Simulation summary

When the Mg$_\text{Si}$–Li$_\text{i}$ pair in α-quartz silica (lowest-energy configuration for each charge state) is calculated with r²SCAN (remark: the spin is unsure; the supercell may bias an open shell's anisotropy; not checked against measurements), the lowest principal value of the elastic dipole (positive if it expands the crystal) (charge +1, Fermi level at the valence band top) is 1.3 eV, the middle principal value of the elastic dipole (positive if it expands the crystal) (charge +1, Fermi level at the valence band top) is 3.5 eV and the highest principal value of the elastic dipole (positive if it expands the crystal) (charge +1, Fermi level at the valence band top) is 10.2 eV.
When the B$_\text{Si}$–Ga$_\text{Si}$ pair in 4H-silicon carbide (lowest-energy configuration for each charge state) is calculated with r²SCAN (remark: the pair may not be bound; not checked against measurements), the lowest principal value of the elastic dipole (positive if it expands the crystal) (charge -2, Fermi level at the valence band top) is -5.7 eV, the middle principal value of the elastic dipole (positive if it expands the crystal) (charge -2, Fermi level at the valence band top) is -4.6 eV and the highest principal value of the elastic dipole (positive if it expands the crystal) (charge -2, Fermi level at the valence band top) is 3.4 eV.
When the Sn$_\text{Hf}$–Li$_\text{i}$ pair in monoclinic hafnium oxide (lowest-energy configuration for each charge state) is calculated with r²SCAN (remark: not checked against measurements), the lowest principal value of the elastic dipole (positive if it expands the crystal) (charge -1, Fermi level at the valence band top) is 19.7 eV, the middle principal value of the elastic dipole (positive if it expands the crystal) (charge -1, Fermi level at the valence band top) is 22.7 eV and the highest principal value of the elastic dipole (positive if it expands the crystal) (charge -1, Fermi level at the valence band top) is 24.1 eV.
We ran DD-r2SCAN on the C$_\text{N}$–C$_\text{Si}$ pair in β-silicon nitride (lowest-energy configuration for each charge state) (remark: the supercell may bias an open shell's anisotropy; not checked against measurements) and found that its lowest principal value of the elastic dipole (positive if it expands the crystal) (charge 0) is -18.1 eV, its middle principal value of the elastic dipole (positive if it expands the crystal) (charge 0) is -11.1 eV and its highest principal value of the elastic dipole (positive if it expands the crystal) (charge 0) is -7.7 eV.
We ran r²SCAN on La on Hf's site next to a vacancy of O in HfSiO4 [I41/amd] (in its lowest form at each charge) (remark: not checked against measurements) and found that its lowest principal value of the elastic dipole (positive if it expands the crystal) (charge +1, Fermi level at the valence band top) is 16.0 eV, its middle principal value of the elastic dipole (positive if it expands the crystal) (charge +1, Fermi level at the valence band top) is 17.2 eV and its highest principal value of the elastic dipole (positive if it expands the crystal) (charge +1, Fermi level at the valence band top) is 29.2 eV.
When the Hf$_\text{Ga}$–O$_\text{i}$ pair in monoclinic gallium oxide (lowest-energy configuration for each charge state) is calculated with DD-r2SCAN (remark: not checked against measurements), the lowest principal value of the elastic dipole (positive if it expands the crystal) (charge -1, Fermi level at the valence band top) is 17.7 eV, the middle principal value of the elastic dipole (positive if it expands the crystal) (charge -1, Fermi level at the valence band top) is 24.1 eV and the highest principal value of the elastic dipole (positive if it expands the crystal) (charge -1, Fermi level at the valence band top) is 25.8 eV.
When the Sn$_\text{Ga}$–V$_\text{Ga}$ pair in zinc-blende gallium phosphide [F$\bar{4}$3m] (most stable configuration on the diffusion path) is calculated with r²SCAN (remark: a rival form or path lies close; not checked against measurements), the lowest principal value of the elastic dipole (positive if it expands the crystal) (charge -2, Fermi level at the valence band top) is -2.8 eV, the middle principal value of the elastic dipole (positive if it expands the crystal) (charge -2, Fermi level at the valence band top) is -1.7 eV and the highest principal value of the elastic dipole (positive if it expands the crystal) (charge -2, Fermi level at the valence band top) is -1.3 eV.
We ran r²SCAN on As on N's site next to Be on Ga's site in wurtzite GaN [P63mc] (in its lowest form at each charge) (remark: not checked against measurements) and found that its lowest principal value of the elastic dipole (positive if it expands the crystal) (charge -1, Fermi level at the valence band top) is 9.2 eV, its middle principal value of the elastic dipole (positive if it expands the crystal) (charge -1, Fermi level at the valence band top) is 11.8 eV and its highest principal value of the elastic dipole (positive if it expands the crystal) (charge -1, Fermi level at the valence band top) is 14.5 eV.
We ran DD-r2SCAN on the Be$_\text{Al}$–Mg$_\text{Al}$ pair in wurtzite aluminum nitride (lowest-energy configuration for each charge state) (remark: not checked against measurements) and found that its lowest principal value of the elastic dipole (positive if it expands the crystal) (charge -1, Fermi level at the valence band top) is -7.1 eV, its middle principal value of the elastic dipole (positive if it expands the crystal) (charge -1, Fermi level at the valence band top) is 6.5 eV and its highest principal value of the elastic dipole (positive if it expands the crystal) (charge -1, Fermi level at the valence band top) is 7.3 eV.
When the Zn$_\text{Ga}$–V$_\text{Ga}$ pair in zinc-blende gallium arsenide (most stable configuration on the diffusion path) is calculated with GGA-PBEsol (remark: the pair may not be bound; a rival form or path lies close; the same calculation in r2SCAN missed its lab check), the lowest principal value of the elastic dipole (positive if it expands the crystal) (charge -4, Fermi level at the valence band top) is -8.0 eV, the middle principal value of the elastic dipole (positive if it expands the crystal) (charge -4, Fermi level at the valence band top) is -7.4 eV and the highest principal value of the elastic dipole (positive if it expands the crystal) (charge -4, Fermi level at the valence band top) is -7.4 eV.
We ran r²SCAN on the N$_\text{O}$–Na$_\text{Mg}$ pair in periclase (magnesium oxide) (lowest-energy configuration for each charge state) (remark: the supercell may bias an open shell's anisotropy; not checked against measurements) and found that its lowest principal value of the elastic dipole (positive if it expands the crystal) (charge -1, Fermi level at the valence band top) is 8.2 eV, its middle principal value of the elastic dipole (positive if it expands the crystal) (charge -1, Fermi level at the valence band top) is 8.8 eV and its highest principal value of the elastic dipole (positive if it expands the crystal) (charge -1, Fermi level at the valence band top) is 8.8 eV.
We ran r²SCAN on the Ca$_\text{Al}$–Zr$_\text{Al}$ pair in alpha-alumina [R$\bar{3}$c] (lowest-energy configuration for each charge state) (remark: not checked against measurements) and found that its lowest principal value of the elastic dipole (positive if it expands the crystal) (charge 0) is 27.6 eV, its middle principal value of the elastic dipole (positive if it expands the crystal) (charge 0) is 41.2 eV and its highest principal value of the elastic dipole (positive if it expands the crystal) (charge 0) is 41.2 eV.
We ran HSE on the Ca$_\text{La}$–V$_\text{O}$ pair in rhombohedral lanthanum aluminate [R$\bar{3}$c] (lowest-energy configuration for each charge state) (remark: rough, as the host's stress is far from linear; the supercell may bias an open shell's anisotropy; not checked against measurements) and found that its lowest principal value of the elastic dipole (positive if it expands the crystal) (charge 0) is -5.2 eV, its middle principal value of the elastic dipole (positive if it expands the crystal) (charge 0) is -3.1 eV and its highest principal value of the elastic dipole (positive if it expands the crystal) (charge 0) is -2.5 eV.
When the C$_\text{O}$–Ti$_\text{In}$ pair in bixbyite indium oxide (lowest-energy configuration for each charge state) is calculated with r²SCAN (remark: not checked against measurements), the lowest principal value of the elastic dipole (positive if it expands the crystal) (charge +1, Fermi level at the valence band top) is -6.8 eV, the middle principal value of the elastic dipole (positive if it expands the crystal) (charge +1, Fermi level at the valence band top) is -2.5 eV and the highest principal value of the elastic dipole (positive if it expands the crystal) (charge +1, Fermi level at the valence band top) is 1.0 eV.
When vanadium at the Sn position in rutile tin dioxide [P4$_2$/mnm] (lowest-energy configuration for each charge state) is calculated with r²SCAN (remark: the supercell may bias an open shell's anisotropy; not checked against measurements), the lowest principal value of the elastic dipole (positive if it expands the crystal) (charge 0) is -10.1 eV, the middle principal value of the elastic dipole (positive if it expands the crystal) (charge 0) is -9.0 eV and the highest principal value of the elastic dipole (positive if it expands the crystal) (charge 0) is -8.2 eV.